| crystal | symmetry | method | remark | result |
|---|---|---|---|---|
| Ag3P6Si3Sn2 | I-43m | r²SCAN+SOC | The undoped crystal's own electrons and holes change the coefficient by 10 μV/K or more up to 10¹⁸ per cm³ at 300 K, up to 10¹⁹ at 600 K and up to 10²⁰ at 900 K, and the second set's often at heavier doping and lower temperature too. Those values, of which some even have their sign reversed, hang on the gap, and on giving electrons and holes the same relaxation time. r2SCAN usually makes a gap too narrow. HSE06 gives these bands a gap of 0.49 eV | intrinsic carrier density at room temperature 9.9e+16 cm⁻³; intrinsic carrier density at 600 K 7.9e+18 cm⁻³; intrinsic carrier density at 900 K 4.3e+19 cm⁻³ |
| α-HgI2 | P42/nmc | HSE06+SOC | - | intrinsic carrier density at 900 K 6.6e+14 cm⁻³ |
| AuBS2 | C2/c | r²SCAN+SOC | - | intrinsic carrier density at 900 K 1.6e+16 cm⁻³ |
| n = 2 Ruddlesden–Popper Ba3Hf2S7 | - | r²SCAN+SOC | The undoped crystal's own electrons and holes change the coefficient by 10 μV/K or more up to 10¹⁸ per cm³ at 900 K, and the second set's often at heavier doping and lower temperature too. Those values hang on the gap, and on giving electrons and holes the same relaxation time. r2SCAN usually makes a gap too narrow. HSE06 gives these bands a gap of 1.49 eV | intrinsic carrier density at 600 K 5.2e+15 cm⁻³; intrinsic carrier density at 900 K 2.8e+17 cm⁻³ |
| P2Se6Sn2 | P2_1/c | r²SCAN+SOC | The undoped crystal's own electrons and holes change the coefficient by 10 μV/K or more up to 10¹⁸ per cm³ at 900 K, and the second set's often at heavier doping and lower temperature too. Those values hang on the gap, and on giving electrons and holes the same relaxation time. r2SCAN usually makes a gap too narrow. HSE06 gives these bands a gap of 1.67 eV | intrinsic carrier density at 900 K 5.2e+16 cm⁻³ |
| TbTe2Tl | R-3m | r²SCAN+SOC | The undoped crystal's own electrons and holes change the coefficient by 10 μV/K or more up to 10¹⁸ per cm³ at 900 K, and the second set's often at heavier doping and lower temperature too. Those values hang on the gap, and on giving electrons and holes the same relaxation time. r2SCAN usually makes a gap too narrow. In the DFT code and without spin-orbit coupling, HSE06 gives these bands a gap of 0.94 eV | intrinsic carrier density at 600 K 9.2e+16 cm⁻³; intrinsic carrier density at 900 K 1.3e+18 cm⁻³ |
| BeSiZr | P6_3/mmc | HSE06+SOC | - | intrinsic carrier density at room temperature 3.2e+20 cm⁻³; intrinsic carrier density at 600 K 4.1e+20 cm⁻³; intrinsic carrier density at 900 K 5.4e+20 cm⁻³ |
| BiCuS4Sn | Imma | HSE06+SOC | - | intrinsic carrier density at room temperature 5.7e+16 cm⁻³; intrinsic carrier density at 600 K 2.9e+18 cm⁻³; intrinsic carrier density at 900 K 1.5e+19 cm⁻³ |
| As4Ca3Ge2 | P2_1/c | r²SCAN+SOC | The undoped crystal's own electrons and holes change the coefficient by 10 μV/K or more up to 10¹⁸ per cm³ at 900 K, and the second set's often at heavier doping and lower temperature too. Those values hang on the gap, and on giving electrons and holes the same relaxation time. r2SCAN usually makes a gap too narrow. In the DFT code and without spin-orbit coupling, HSE06 gives these bands a gap of 1.22 eV | intrinsic carrier density at 600 K 1.1e+16 cm⁻³; intrinsic carrier density at 900 K 4.3e+17 cm⁻³ |
| Ge2Sb2Se5 | P-3m1 | r²SCAN+SOC | The undoped crystal's own electrons and holes change the coefficient by 10 μV/K or more up to 10²⁰ per cm³ at 300 K, up to 10²⁰ at 600 K and up to 10²⁰ at 900 K, and the second set's often at heavier doping and lower temperature too. Those values, of which some even have their sign reversed, hang on the overlap, and on giving electrons and holes the same relaxation time. r2SCAN can close a real gap. HSE06 gives these bands no gap | intrinsic carrier density at room temperature 4.5e+19 cm⁻³; intrinsic carrier density at 600 K 1e+20 cm⁻³; intrinsic carrier density at 900 K 1.8e+20 cm⁻³ |
| orthorhombic AgInSe2 | - | r²SCAN+SOC | The undoped crystal's own electrons and holes change the coefficient by 10 μV/K or more up to 10¹⁸ per cm³ at 600 K and up to 10¹⁹ at 900 K, and the second set's often at heavier doping and lower temperature too. Those values, of which some even have their sign reversed, hang on the gap, and on giving electrons and holes the same relaxation time. r2SCAN usually makes a gap too narrow. HSE06 gives these bands a gap of 0.99 eV | intrinsic carrier density at room temperature 2.9e+14 cm⁻³; intrinsic carrier density at 600 K 1.1e+17 cm⁻³; intrinsic carrier density at 900 K 1.1e+18 cm⁻³ |
| S2TbTl | R-3m | r²SCAN+SOC | - | intrinsic carrier density at 900 K 2.4e+15 cm⁻³ |
| DyInMg | P-62m | r²SCAN+SOC | The undoped crystal's own electrons and holes change the coefficient by 10 μV/K or more up to 10²⁰ per cm³ at 300 K, up to 10²¹ at 600 K and up to 10²¹ at 900 K, and the second set's often at heavier doping and lower temperature too. Those values, of which some even have their sign reversed, hang on the overlap, and on giving electrons and holes the same relaxation time. r2SCAN can close a real gap. In the DFT code and without spin-orbit coupling, HSE06 gives these bands no gap | intrinsic carrier density at room temperature 3.3e+20 cm⁻³; intrinsic carrier density at 600 K 3.7e+20 cm⁻³; intrinsic carrier density at 900 K 4.6e+20 cm⁻³ |
| arsenopyrite-type CoSb2 | - | HSE06+SOC | - | intrinsic carrier density at room temperature 1.9e+20 cm⁻³; intrinsic carrier density at 600 K 2.5e+20 cm⁻³; intrinsic carrier density at 900 K 3.3e+20 cm⁻³ |
| Sr3Rh8B6 | Fmmm | r²SCAN+SOC | The undoped crystal's own electrons and holes change the coefficient by 10 μV/K or more up to 10²¹ per cm³ at 300 K, up to 10²¹ at 600 K and up to 10²¹ at 900 K, and the second set's often at heavier doping and lower temperature too. Those values, of which some even have their sign reversed, hang on the overlap, and on giving electrons and holes the same relaxation time. r2SCAN can close a real gap. HSE06 gives these bands no gap | intrinsic carrier density at room temperature 1.8e+21 cm⁻³; intrinsic carrier density at 600 K 1.9e+21 cm⁻³; intrinsic carrier density at 900 K 2.1e+21 cm⁻³ |
| Ti3GaC2 | P63/mmc | HSE06+SOC | - | intrinsic carrier density at room temperature 8e+21 cm⁻³; intrinsic carrier density at 600 K 8e+21 cm⁻³; intrinsic carrier density at 900 K 8.1e+21 cm⁻³ |